Simulation summary

When the reaction Ga-O + H2S → Ga-SH + H-O of one molecule with one Ga-O bond in amorphous Ga₂O₃ network (at one 1.79 Å bond picked for a low transition state and for a low product, with the attacked Ga bonded to 4 O, and the leaving O to 2 Ga at an angle of 103° to the bond, with the molecule beside it, before it reacts) is calculated with r2SCAN+rVV10 (remark: a learned potential made the glass), the Bader atomic charge Q of the attacked gallium centre is 1.92 e, the Bader effective charge of the departing O atom is -1.23 e, the Bader charge of the sulfur from the molecule is -0.18 e and the net atomic charge of the transferred H from Bader analysis is 0.18 e.